Simulation summary

Within DD-PBE0 on HSE06 geometries, Ga on Zr's site next to Hf on Zr's site in monoclinic ZrO2 (space group P21/c) (charge 0, spin 1/2, about C1 symmetry, nucleus: O with 3 Zr at 2.03 to 2.18 Å, 2.93 Å from the atom with the most spin) (remark: a lower, rearranged state exists) is found to have a Fermi contact hyperfine coupling a_iso of ¹⁷O of -3.86 MHz, a uniaxial hyperfine constant b of the oxygen-17 nucleus (A∥ = a + 2b) of -4.76 MHz, an electric quadrupole interaction constant eQV_zz/h of O-17 of -0.98 MHz and a net unpaired spin inside the atomic Voronoi polyhedron of 0.026 electrons.
Within PBEsol on HSE06 geometries, H_i–B_Si in hafnon (HfSiO4) (charge -1, spin 1/2, about C1 symmetry, nucleus: O with 1 B at 1.44 Å and 2 Hf at 2.12 to 2.26 Å, 1.44 Å from the atom with the most spin) (remark: this charge is never the stable one) is found to have a Fermi contact hyperfine coupling a_iso of ¹⁷O of -35.9 MHz, a uniaxial hyperfine constant b of the oxygen-17 nucleus (A∥ = a + 2b) of -5.83 MHz, an electric quadrupole interaction constant eQV_zz/h of O-17 of -3.96 MHz and a net unpaired spin inside the atomic Voronoi polyhedron of 0.043 electrons.
Va_Al–Hf_Al in alpha-Al2O3 (charge +2, spin 2, about C1 symmetry, nucleus: O with 4 Al at 1.87 to 1.98 Å, 4.84 Å from the atom with the most spin) was studied in PBEsol on HSE06 geometries (remark: the ground state is unsure), where its Fermi contact hyperfine coupling a_iso of ¹⁷O equals -5.12 MHz, its uniaxial hyperfine constant b of the oxygen-17 nucleus (A∥ = a + 2b) equals -6.46 MHz, its electric quadrupole interaction constant eQV_zz/h of O-17 equals 3.08 MHz and its net unpaired spin inside the atomic Voronoi polyhedron equals 0.158 electrons.
Lu_Hf–Lu_Hf in m-HfO2 (charge -1, spin 1/2, about C1 symmetry, nucleus: O with 1 Hf at 2.10 Å and 2 Lu at 2.23 to 2.30 Å, with the most spin) was studied in DD-PBE0 on HSE06 geometries (remark: this charge is never the stable one), where its Fermi contact hyperfine coupling a_iso of ¹⁷O equals -40.1 MHz, its uniaxial hyperfine constant b of the oxygen-17 nucleus (A∥ = a + 2b) equals -120 MHz, its electric quadrupole interaction constant eQV_zz/h of O-17 equals -14.8 MHz and its net unpaired spin inside the atomic Voronoi polyhedron equals 0.813 electrons.